Compound & Space group & Case & Functional & Result \\
\hline
potassium metavanadate (KVO3) & Pma2, no. 28 & - & r2SCAN & magnetization M 0.00 Bohr magnetons per atom \\
cerium beryllium chromium oxide Ce3Be3Cr2O12 & Ia-3d, no. 230 & - & r2SCAN+U & maximum local magnetic moment 2.38 Bohr magnetons; Js 0.33 T; energy change from FM to the most stable non-FM ordering 4 meV per magnetic atom \\
thallium tin sulfide Tl2Sn2S5 & C2/c, no. 15 & (11-1) facet & r2SCAN+rVV10 & surface energy γ 0.34 J m-2 \\
calcium lutetium nitride Ca2Lu3N4 & C2/m, no. 12 & - & r2SCAN & enthalpy of formation -1.58 eV atom⁻¹ \\
rubidium oxide Rb5O & P4/mbm, no. 127 & - & optB86b-vdW & mean atomic volume 56.1 A^3/atom \\
Ge4Hf4O20PbSr3 & P-1, no. 2 & - & r2SCAN & K0 112 GPa \\
Ta-Mo-Tc compound TaMo3Tc4 & Im-3m, no. 229 & - & PBEsol & G-modulus 113 GPa; elastic modulus 301 GPa \\
gallium bismuth antimonide Ga2BiSb2 & Cmc21, no. 36 & - & r2SCAN & enthalpy of formation -0.15 eV atom⁻¹ \\
CdZnSi2As2P2 & P1 & - & r2SCAN & mass per unit volume 4.35 g/cm³; energy relative to competing phases 25 meV per atom; crystal binding energy relative to isolated atoms 3.33 eV atom⁻¹ \\
niobium tungsten oxide Nb8W6O7 & P4/mmm, no. 123 & - & Meep, on r2SCAN & photomask dense-line image contrast 93.2 %; mask's best-focus shift between two pitches 7.9 nm \\
beryllium carbonate (BeCO3) & R-3c, no. 167 & - & r2SCAN & G-modulus 69 GPa; elastic modulus 182 GPa \\
B6CScTi3 & R3m, no. 160 & - & r2SCAN & enthalpy of formation -1.03 eV atom⁻¹ \\
Ca6GeS12Sn2Sr3 & P3m1, no. 156 & - & r2SCAN+rVV10 & mean atomic volume 24.3 A^3/atom \\
potassium tin antimonide KSnSb & P63mc, no. 186 & - & r2SCAN+rVV10 & G-modulus 16 GPa; elastic modulus 40 GPa \\
Mg4SeTe3 & P-4m2, no. 115 & - & r2SCAN+rVV10 & magnetization M 0.00 Bohr magnetons per atom \\
Lu-Sn compound LuSn3 & Cmcm, no. 63 & - & r2SCAN & mass per unit volume 8.57 g/cm³; energy relative to competing phases 18 meV per atom; crystal binding energy relative to isolated atoms 3.89 eV atom⁻¹; density of states at the Fermi level 0.34 per eV per atom \\